{"compound": "Al2STe2", "space_group": "#44", "method": "AFQMC", "cohesive energy per atom [eV/atom]": 3.772}
{"compound": "BaCuGa", "space_group": "#187", "system": "keeping the BaPdGa lattice", "method": "HSE06", "DOS within ~0.2 eV of E_F [states/eV per atom]": 0.787, "mean Fermi velocity ⟨v_F⟩ [10⁵ m/s]": 4.388}
{"compound": "Mg2Y3Sc", "space_group": "#123", "system": "uniaxial [100] strain of -3%", "method": "PBEsol", "volume [Å³ per atom]": 26.8}
{"compound": "LaYPtPd", "space_group": "#38", "method": "PBEsol", "VRH Poisson's ratio": 0.359, "polycrystalline P-wave velocity [km s⁻¹]": 3.688, "transverse wave speed c_T in a polycrystalline solid [km s⁻¹]": 1.730, "Debye temperature (elastic) [K]": 204.1}
{"compound": "HfTiSn2S4Se4", "space_group": "#1", "method": "LDA", "remark": "doubtful: it includes the strain energy of another functional's geometry", "TiSnS2Se2–HfSnS2Se2 mixing energy (Cm endmembers as reference) [meV per atom]": 2.328}
{"compound": "HfTiRu2", "space_group": "Fm-3m", "system": "+2.4% biaxial strain in the (001) plane, other dimensions held", "method": "SevenNet-0 (machine-learned potential)", "lowest zone-center optical phonon frequency (negative if imaginary) [cm^-1]": 66.76}
{"compound": "Sn2Sb2Te5", "space_group": "P-3m1", "method": "LDA", "remark": "without LO-TO splitting", "highest-frequency Γ mode without LO–TO splitting [cm^-1]": 161}
{"compound": "InGa2N2Sb", "space_group": "#1", "method": "TPSS", "DOS within ~0.4 eV of E_F [states/eV per atom]": 0.188}